Simulation summary

| Compound | Symmetry | Method | Remark | Result |
|---|---|---|---|---|
| higher manganese silicide Mn4Si7 | - | r2SCAN meta-GGA | - | largest site-resolved magnetic moment 0.67 Bohr magnetons; magnetization 0.00 T |
| TiB3O6 | Pnma | r2SCAN meta-GGA | - | largest site-resolved magnetic moment 0.42 Bohr magnetons; magnetization 0.00 T; min(E_non-FM) − EFM -51 meV per magnetic atom |
| orthorhombic Sr7Cu16ZnO24 | No. 25 | r²SCAN+U | - | largest site-resolved magnetic moment 0.60 Bohr magnetons; magnetization 0.00 T; min(E_non-FM) − EFM -140.7 meV per magnetic atom |
| tetragonal KGd2Ru8Si4As4 | No. 123 | r2SCAN meta-GGA | the magnetic order is undecided | largest site-resolved magnetic moment 7.06 Bohr magnetons; magnetization 0.00 T; absolute spin polarisation at the Fermi level 0.00 %; min(E_non-FM) − EFM -1.5 meV per magnetic atom |